Simulation summary

- tetragonal SrCe<sub>2</sub>Se<sub>2</sub>F<sub>4</sub> (#139): r2SCAN meta-GGA separation of the two highest valence bands in the VBM spin channel 1.05 eV
- monoclinic Ba<sub>2</sub>VOF<sub>6</sub> (#9): r2SCAN+U separation of the two highest valence bands in the VBM spin channel 0.00 eV, energy offset to the valence-band maximum of the other spin channel 1.92 eV